DFT results

## Bi2Ge2O7 [I-42d]
DFT (r2SCAN) results
calculated density: 8.46 g/cm3
formation energy with respect to competing phases: 88 meV per atom
cohesive energy E$_c$: 4.47 eV per atom

## WB$_2$O$_6$ [Pmn2$_1$]
DFT (r2SCAN) results
calculated density: 4.57 g/cm3
formation energy with respect to competing phases: 51 meV per atom
cohesive energy E$_c$: 6.55 eV per atom

## CuRe$_2$O$_8$ [P$\bar{1}$]
r2SCAN+U+rVV10 results
calculated density: 5.87 g/cm3
formation energy with respect to competing phases: -56 meV per atom

## Zn$_3$Al$_2$Ge$_3$P$_8$ [I$\bar{4}$3m]
r2SCAN+rVV10 results
calculated density: 3.71 g/cm3
formation energy with respect to competing phases: 67 meV per atom
cohesive energy E$_c$: 3.64 eV per atom